{"formula": "L1_2-type compound Pd3Y at a richness in yttrium of 0.345", "xc": "PBE surface energies in the Wulff construction", "percentage of exposed {100} facets [%]": 20.7}
{"formula": "YZn (B2) structure at a richness in zinc of 1", "xc": "PBE surface energies in the Wulff construction", "percentage of exposed {100} facets [%]": 8.28}
{"formula": "ZrN (B1) structure at a richness in nitrogen of 0.5", "xc": "VASP (PBEsol)", "percentage of exposed {100} facets [%]": 99.1, "average work function [eV]": 2.47, "scatter in the work function φ [meV]": 452, "avg. surface stress [N/m]": 4.26}
{"formula": "NbC (B1) at C richness 1", "xc": "PBE surface energies in the Wulff construction", "percentage of exposed {100} facets [%]": 99.6}